| crystal | system | method | remark | result |
|---|---|---|---|---|
| BaTiO3 (perovskite, 8 f.u. cell, 4 Bi in place of Ba, 4 Sc in place of Ti) | one quasi-random cell, stress-free, space group Cc | r2SCAN+rVV10 | not checked against measurements | average Ba–ligand bond length 2.857 Å; minimum bond length around Ba 2.672 Å; effective coordination number (ECN) of barium 10.8; maximum Ba displacement from the ideal position 0.19 Å; average Bi–ligand bond length 2.328 Å; minimum bond length around Bi 2.219 Å |
| Ruddlesden-Popper phase Ba5Sn4O13 | stress-free, space group I4/mmm | r2SCAN+rVV10 | not checked against measurements | average Ba–ligand bond length 2.883 Å; minimum bond length around Ba 2.638 Å; effective coordination number (ECN) of barium 10.7; maximum Ba displacement from the ideal position 0.04 Å; average Sn–ligand bond length 2.064 Å; minimum bond length around Sn 2.059 Å |